Calculated properties

CsAs5S8 (Cm) was studied in DFT-HSE06, where its hole Fermi surface complexity factor (HSE06) equals 2.6, its smallest principal hole effective mass (HSE06) equals 0.42 m₀, its HSE06 hole effective mass along the heaviest direction equals 4.43 m₀, its minimum vertical separation between the two highest valence bands near the VBM (HSE06) equals 0.18 eV, its assured p-type complexity factor at the HSE06 level equals 2.6 and its assured hole density-of-states effective mass (HSE06) equals 1.94 m₀.
Within DFT-HSE06, InGaSeS2 (Cmc21) is found to have a hole Fermi surface complexity factor (HSE06) of 3.9, a smallest principal hole effective mass (HSE06) of 0.61 m₀, a HSE06 hole effective mass along the heaviest direction of 1.39 m₀, a minimum vertical separation between the two highest valence bands near the VBM (HSE06) of 0.06 eV, an assured p-type complexity factor at the HSE06 level of 3.2 and an assured hole density-of-states effective mass (HSE06) of 2.05 m₀.